Calculated properties

Crystal & Space group & Case & Functional & Result & experimental value \\
\hline
orthorhombic TiCdN2 & Pna2_1, orthorhombic & - & r2SCAN & modulus of rigidity (G) 47 GPa; Young modulus 128 GPa & - \\
cubic HfRaO3 & Pm-3m, cubic & temperature: 300, mass of: Hf, mass: 118.7 & Boltzmann equation in the hybrid HSE06, with Hf's mass set to 118.7 & HSE06 Boltzmann-transport mean phonon thermal conductivity at 300 K with mass substitution on one element 11.20 W m-1 K-1; lattice thermal conductivity along the most conductive direction at 300 K from the Boltzmann transport equation (HSE06, atomic mass of one element changed) 11.20 W m-1 K-1; lowest directional κ_L at 300 K from the HSE06 phonon Boltzmann transport equation with one element's mass modified 11.20 W m-1 K-1; lattice thermal conductivity anisotropy ratio κ_max/κ_min at 300 K (BTE, HSE06, one element's mass changed) 1.00; mean lattice thermal conductivity κ_l at 300 K from HSE06 Boltzmann transport, with all elements monoisotopic and one assigned a different mass 11.23 W m-1 K-1; phonon ⟨Γ/ω⟩ at 300 K (HSE06, BTE, modified mass for one element) 1.70 % & - \\
orthorhombic TiSc3B8 & Fmmm, orthorhombic & - & r2SCAN & magnetic moment per atom 0.00 μB per atom & - \\
orthorhombic Sc3GeSe2 & Immm, orthorhombic & - & r2SCAN & formation energy per atom -1.60 eV/atom & - \\
cubic Cu3Mn & Pm-3m, cubic & - & r2SCAN, quasi-harmonic to first order & mean linear thermal expansion coefficient at 300 K from r2SCAN 15.8 ppm/°C; average linear thermal expansion coefficient from 300 to 1000 K calculated with r2SCAN 16.4 ppm/°C; mode-averaged Grüneisen parameter at 300 K calculated with the r²SCAN functional 1.97; (∂P/∂T)_V at 300 K (r2SCAN) 6.29 MPa/K & - \\
CoO2 & Pnma & - & r2SCAN & calculated bandgap 0.00 eV & - \\
hexagonal Pt2CaB & P6_222, hexagonal & spin-orbit: if heavy & the Boltzmann equation for a metal (on r2SCAN's electron-phonon coupling, with PBEsol's spin-orbit correction) & intrinsic (phonon-limited) resistivity ρ_e-ph at T = 300 K (r²SCAN plus SOC correction, if any) 69.17 micro-ohm cm; ρ_ph(300 K) along the best-conducting direction (r2SCAN, SOC-corrected where applicable) 40.16 micro-ohm cm; resistivity anisotropy ρ_max/ρ_min (r2SCAN, with any spin-orbit correction) 2.70; electronic mean free path ℓ at T = 300 K from r²SCAN, with any spin–orbit coupling correction included 3.0 nm; Drude relaxation time at 300 K 7.0 fs; r2SCAN resistivity of a square wire of width 8 nm at 300 K, including any spin-orbit correction 49.6 micro-ohm cm & - \\
PtTiO4 & Cmmm & - & r2SCANh & calculated lowest direct bandgap 0.98 eV; ρ_calc 8.05 g cm⁻³; decomposition energy ΔE_d (compound minus competing phases) 10 meV atom⁻¹ & - \\
orthorhombic HgP2 & Pna2_1, orthorhombic & temperature: 300 & r2SCAN+rVV10 & κ_L along c at 300 K (r2SCAN-BTE) 2.66 W m-1 K-1 & - \\
10H-SiC & P3m1 & (11-20) surface & r2SCAN & IP 5.58 eV & SiC (phase not stated): ionisation energy = 6.5 eV (approximate value) \\
orthorhombic Ta2Lu3NaCs4O12 & P2_12_12, orthorhombic & - & r2SCANh, of the electrons alone, at long wavelengths & index of refraction 1.822; Δn 0.100 & - \\
NaBC5 & P-6m2 & - & HSE06 & formation energy per atom -0.07 eV/atom & - \\
rhombohedral CeBaAs2 & R-3m, rhombohedral & temperature: 600, bands: hse06, doping: 21 & r2SCAN's bands fitted to HSE06's (with spin-orbit coupling) & E_g used (HSE06+SOC, < 0 for band overlap) 0.92 eV & - \\
trigonal HgPt2 & P-3m1, trigonal & (10-10) facet & r2SCAN+rVV10 & E_vac − E_F 4.95 eV & - \\
cubic Ru2TaGd & Fm-3m, cubic & - & r2SCAN & ρ_calc 12.85 g cm⁻³; decomposition energy ΔE_d (compound minus competing phases) 122 meV atom⁻¹; cohesive energy 6.41 eV/atom; density of states at the Fermi level 0.21 per eV per atom & - \\
orthorhombic Mg2Si5O12 & C222, orthorhombic & - & r2SCAN & ρ_calc 2.41 g cm⁻³; decomposition energy ΔE_d (compound minus competing phases) 72 meV atom⁻¹; cohesive energy 6.18 eV/atom & - \\